DFT results

Compound  Space group  Method  Result
tetragonal CaLaY2Fe  #123  r²SCAN  3d-projected electron count per Fe site in the occupied bands 7.0; occupied Fe 3d band center relative to the Fermi level -1.66 eV
monoclinic LaMg3Zn2  #12  r²SCAN  DOS at the Fermi level 0.62 per eV per atom